Calculated properties

| Crystal | Space group | System | Method | Result |
|---|---|---|---|---|
| Al<sub>4</sub>HfZrC<sub>5</sub> | R3m | -1% biaxial strain in the (11-20) plane | SevenNet-l3i5 (machine-learned potential) | strain-induced change in total energy 2.919 meV atom⁻¹; mean in-plane stress σ<sub>∥</sub> (positive = tensile) -3.905 GPa |
| In<sub>2</sub>GaAlSb<sub>4</sub> | Pmm2 | +2% uniaxial strain along [010] | MACE-MPA-0 (machine-learned potential) | strain-induced change in total energy 2.219 meV atom⁻¹; axial stress under uniaxial loading (tensile positive) 1.069 GPa |